orthorhombic Lu3Ir in #62 (structure optimized with r2SCAN, axes chosen so that b > a > c) was studied in r2SCAN+SOC, where its areal ballistic conductance for transport normal to the (111) plane equals 0.189 ×10¹⁵ S/m².
LuIrSn in P-62m (r2SCAN structure) was studied in HSE06, where its areal ballistic conductance for transport normal to the (0001) plane equals 0.554 ×10¹⁵ S/m², its areal ballistic conductance for transport normal to the (10-10) plane equals 0.311 ×10¹⁵ S/m², its areal ballistic conductance for transport normal to the (11-20) plane equals 0.312 ×10¹⁵ S/m² and its areal ballistic conductance for transport normal to the (10-11) plane equals 0.507 ×10¹⁵ S/m².
Within PBEsol, orthorhombic RhSe2 in #62 (r2SCAN-relaxed structure, b < c < a) (remark: it has a gap, or nearly one, in some functional, so may be no metal) is found to have an areal ballistic conductance for transport normal to the (001) plane of 0.112 ×10¹⁵ S/m², an areal ballistic conductance for transport normal to the (100) plane of 0.107 ×10¹⁵ S/m², an areal ballistic conductance for transport normal to the (010) plane of 0.111 ×10¹⁵ S/m², an areal ballistic conductance for transport normal to the (110) plane of 0.111 ×10¹⁵ S/m², an areal ballistic conductance for transport normal to the (101) plane of 0.112 ×10¹⁵ S/m² and an areal ballistic conductance for transport normal to the (011) plane of 0.109 ×10¹⁵ S/m².
Within PBEsol, orthorhombic ZrVP in #62 (r2SCAN-optimized geometry with lattice parameters b < a < c) is found to have an areal ballistic conductance for transport normal to the (001) plane of 0.386 ×10¹⁵ S/m², an areal ballistic conductance for transport normal to the (100) plane of 0.414 ×10¹⁵ S/m², an areal ballistic conductance for transport normal to the (010) plane of 0.360 ×10¹⁵ S/m², an areal ballistic conductance for transport normal to the (110) plane of 0.368 ×10¹⁵ S/m², an areal ballistic conductance for transport normal to the (101) plane of 0.405 ×10¹⁵ S/m² and an areal ballistic conductance for transport normal to the (011) plane of 0.355 ×10¹⁵ S/m².
PtBi2 in Pbca (r2SCAN structure, axes a < b < c) was studied in LAK (remark: without dispersion, so weakly bound layers or chains may lie too far apart), where its areal ballistic conductance for transport normal to the (111) plane equals 0.166 ×10¹⁵ S/m².
orthorhombic MoP2 in #36 (geometry optimized at the r²SCAN level, axis convention a < c < b) was studied in LAK, where its areal ballistic conductance for transport normal to the (111) plane equals 0.157 ×10¹⁵ S/m².
hexagonal ZrCo3B2 in #191 was studied in PBEsol (remark: not checked against measurements; the lattice has imaginary phonons at 295 K in one or more functionals), where its areal ballistic conductance for transport normal to the (0001) plane equals 1.23 ×10¹⁵ S/m², its areal ballistic conductance for transport normal to the (10-10) plane equals 0.423 ×10¹⁵ S/m², its areal ballistic conductance for transport normal to the (11-20) plane equals 0.416 ×10¹⁵ S/m², its areal ballistic conductance for transport normal to the (10-11) plane equals 1.05 ×10¹⁵ S/m² and its mean ballistic G/A, averaged over all planes equals 0.769 ×10¹⁵ S/m².
Within TASK, tetragonal Hf2Ni2Sn in #127 (remark: not checked against measurements; the lattice has imaginary phonons at 295 K in one or more functionals) is found to have an areal ballistic conductance for transport normal to the (001) plane of 0.703 ×10¹⁵ S/m², an areal ballistic conductance for transport normal to the (100) plane of 0.242 ×10¹⁵ S/m², an areal ballistic conductance for transport normal to the (110) plane of 0.234 ×10¹⁵ S/m², an areal ballistic conductance for transport normal to the (101) plane of 0.650 ×10¹⁵ S/m², an areal ballistic conductance for transport normal to the (111) plane of 0.609 ×10¹⁵ S/m² and a mean ballistic G/A, averaged over all planes of 0.437 ×10¹⁵ S/m².